Q: What does PBE0-D3(BJ) give for the gas-phase reaction GaMe2(tBu) → GaMe2 + tBu (remark: not checked against measurements)?
A: The ΔH_diss(298 K) of the bond is 249.4 kJ/mol and the reaction entropy ΔSr (298 K, 1 bar) is 176 J/(mol K).

Q: What does r2SCAN-D4//PBE0-D3(BJ) give for the gas-phase reaction GaHCl2 → GaCl2 + H (remark: not checked against measurements)?
A: The ΔH_diss(298 K) of the bond is 314.1 kJ/mol.

Q: What does ωB97M-V//PBE0-D3(BJ) give for the gas-phase reaction BBr3(py) → BBr3 + pyridine (py: pyridine) (remark: this method missed its lab check)?
A: The ΔH_diss(298 K) of the bond is 122.2 kJ/mol, the ΔG (298 K, 1 bar) is 72 kJ/mol, the ΔG (500 K, 1 bar) is 35 kJ/mol and the ΔG (700 K, 1 bar) is 0.0 kJ/mol.

Q: What does ωB97M(2)//PBE0-D3(BJ) give for the gas-phase reaction BCl(NH2)2 → BCl(NH2) + NH2 (remark: not checked against measurements)?
A: The ΔH_diss(298 K) of the bond is 543.5 kJ/mol.

Q: What does PBE0-D3(BJ) give for the gas-phase reaction Cr(iPr-fmd)3 → Cr(iPr-fmd)2 + iPr-fmd (iPr-fmd: N,N'-diisopropylformamidinato) (remark: not checked against measurements)?
A: The ΔH_diss(298 K) of the bond is 260.7 kJ/mol and the reaction entropy ΔSr (298 K, 1 bar) is 246 J/(mol K).

Q: What does PBE0-D3(BJ) give for the gas-phase reaction CFCl3 → CCl3 + F?
A: The ΔH_diss(298 K) of the bond is 420.6 kJ/mol and the reaction entropy ΔSr (298 K, 1 bar) is 151 J/(mol K).

Q: What does r2SCAN-D4//PBE0-D3(BJ) give for the gas-phase reaction SnCl4(NH2Me) → SnCl4 + MeNH2 (remark: not checked against measurements)?
A: The ΔH_diss(298 K) of the bond is 81.8 kJ/mol.

Q: What does CCSD(T)//PBE0-D3(BJ) give for the gas-phase reaction HfEt → Hf + Et (remark: not checked against measurements; spin-orbit coupling is treated only roughly)?
A: The ΔH_diss(298 K) of the bond is 227.7 kJ/mol.